Computed values

When rhombohedral As2 Ba1 O8 Sr2 [#166] is calculated with a search for surface states (r2SCAN) (remark: may differ on a face or cut of like energy; the crystal distorts in a learned potential), the computed band gap narrowing due to occupied surface states is 0.16 eV.